Simulation summary

rev-vdW-DF2 gives dissociation of adsorbed Al(CH3CH(CH2)CH3)2(EtCp) into Al(CH3CH(CH2)CH3)(EtCp) and CH3CH(CH2)CH3, both adsorbed, on Al-terminated Ni2Al3(10-11) (remark: this method missed its lab check; an adsorbate's ring lies on the surface, and has nearly left its metal; the barrier may be too low, as DFT didn't follow the whole path) an activation barrier from the adsorbed reactant of 0.58 eV.
RPBE on r2SCAN geometries predicts that antimony impurity atoms dissolved in WC (space group P-6m2, hexagonal) (rich limits set by the pure elements or spontaneous vacancies, ignoring other compounds) (remark: not checked against measurements) has an equilibrium activation energy of diffusion as an interstitial, from its most stable site (W-rich) of 10.76 eV and an equilibrium activation energy of diffusion as an interstitial, from its most stable site (C-rich) of 11.16 eV.
transition-state theory with Eckart tunneling on PW6B95-D3(BJ)//ωB97X-D3(BJ) gives the gas-phase ligand exchange Zr(N(CH3)2)4 + BH3 → ZrH(N(CH3)2)3 + BH2N(CH3)2 (remark: not checked against measurements; in ωB97M-V at 300 °C it's limited by collisions, so only an upper bound; a lower saddle may exist; overstated, as the saddle lies below the reactants; the pair may be trapped as a complex) a log10 of the rate constant in cm³ molecule⁻¹ s⁻¹ (100 °C, high-pressure limit) of -9.2, a log10 of the rate constant in cm³ molecule⁻¹ s⁻¹ (200 °C, high-pressure limit) of -9.2, a log10 of the rate constant in cm³ molecule⁻¹ s⁻¹ (300 °C, high-pressure limit) of -9.1 and a log10 of the rate constant in cm³ molecule⁻¹ s⁻¹ (400 °C, high-pressure limit) of -9.1.
HSE06 on r2SCAN geometries predicts that an excess Mo atom in non-crystalline GeSe (charge +2, Fermi level at mid-gap, mean over cells' lowest sites) (remark: not checked against measurements; a learned potential made the glass; an electronic state is unsure) has a solution energy (against a free Mo atom) of -4.55 eV.
r²SCAN gives an In atom (bonded to 5 O at 2.12 to 2.25 Å) in amorphous In-Zn oxide (In:Zn = 2:1) (defect-free, quenched sample 4) (remark: such values missed their lab check, which had only other elements; a learned potential made the glass) a quadrupole coupling C_Q of ¹¹⁵In of 191 MHz and a field-gradient asymmetry η of 0.32.
r2SCAN molecular dynamics gives the recoil ejection of HCl from the surface of α-quartz SiO2(0001), initially bare and closed by siloxane bridges, with 7.0 HCl per nm² added (kick along the outward normal to the group HCl as a whole, which has no covalent bonds to the surface and whose Cl is outermost, 1.44 nm² cell at 0 K) (remark: not checked against measurements; it's so stretched that it may come apart) an outward kinetic energy left to the ClH(ClH)2 once it has escaped (estimated after a recoil of 0.3467 eV) of 0.07 eV and an outward kinetic energy left to the ClH(ClH)2 once it has escaped (estimated after a recoil of 0.4042 eV) of 0.09 eV.
TASK on r2SCAN geometries gives Zn-substituted InAlP2 (P-4m2, 6.25% of Al atoms replaced, dopant density 6.8×10²⁰ cm⁻³) (ordered alloy, periodic array of neutral dopants, at the undoped r2SCAN lattice, no spin-orbit coupling) (remark: the same calculation in HSE06 missed its lab check; the band edge that is followed isn't the host's outermost in this method) a calculated change in the band gap (undoped host with as many holes in jellium) of 0.032 eV.
r2SCAN on r2SCAN+rVV10 geometries gives a Si atom (in SiH2; bonded to 2 H, and to 2 N of the surface) of reacted SiH2I2 (split into SiH2 (on N) and 2 × I (with no bond to the surface)) on (111) surface of TiN with a full NH overlayer where the next nitrogen layer would lie (coverage 1.08 per nm²) (remark: an idealized termination; other products may be lower) a Bader charge of Si (ground state) of 2.80 e, a Bader charge of Si (with the core hole, counting its charge) of 2.27 e and an adsorbate's gain of Bader electrons with the core hole (which overstates the charge transfer) of 0.88.
HSE06 at r2SCAN's lattice gives a N-for-As substitution adjacent to a Zn-for-Ga substitution (N_As–Zn_Ga) in GaAs (charge -1, C3v symmetry, local vibrational mode: the highest of 2, 2-fold degenerate) a harmonic wavenumber (64-site cell, one k-point) of 507 cm-1.
r2SCAN with half a core hole predicts that an O atom (neighbours Zn at 1.94 Å (which has 5 O), Zn at 2.01 Å (4 O), In at 2.21 Å (6 O), In at 2.21 Å (5 O); 3.73 Å from the defect) at an O vacancy (charge 0; the missing O was bonded to 1 Ga and 3 Zn; nearest metals Ga at 1.6 Å, Zn at 1.7 Å, Zn at 1.9 Å, Zn at 2.4 Å and Zn at 3.4 Å) in amorphous In-Ga-Zn oxide (In:Ga:Zn = 2:1:3) (remark: such values missed their lab check; a learned potential made the glass) has a shift of the onset of the O K-edge absorption (relative to the same atom without the defect) of -0.39 eV and a shift of the centroid of the O K-edge absorption (relative to the same atom without the defect) of -0.07 eV.
r2SCAN molecular dynamics predicts that the recoil ejection of O from the surface of W(110)-(2×1)-O, 0.5 ML O in threefold hollow sites (kick 50° from the outward normal at a random open azimuth to the O atom, which has 3 O-W bonds to the surface and is outermost, 1.13 nm² cell at 0 K) (remark: not checked against measurements) has an outward kinetic energy left to the O once it has escaped (estimated after a recoil of 9.075 eV) of 0.44 eV, an outward kinetic energy left to the O once it has escaped (estimated after a recoil of 9.936 eV) of 0.85 eV and an outward kinetic energy left to the O once it has escaped (estimated after a recoil of 16.56 eV) of 3.88 eV.
transition-state theory with Eckart tunneling on r2SCAN-D4//ωB97X-D3(BJ) gives the gas-phase protolysis Ni(Me-amd)2 + HCOOH → Ni(Me-amd)(HCOO) + HMe-amd (HMe-amd: N,N'-dimethylacetamidine, Me-amd: N,N'-dimethylacetamidinate) (remark: the same calculation in ωB97M-V missed its lab check on rates; spin-contaminated; overstated, as the saddle lies below the reactants) a log10 of the rate constant in cm³ molecule⁻¹ s⁻¹ (100 °C, high-pressure limit) of -10.6, a log10 of the rate constant in cm³ molecule⁻¹ s⁻¹ (200 °C, high-pressure limit) of -11.5, a log10 of the rate constant in cm³ molecule⁻¹ s⁻¹ (300 °C, high-pressure limit) of -12.0 and a log10 of the rate constant in cm³ molecule⁻¹ s⁻¹ (400 °C, high-pressure limit) of -12.4.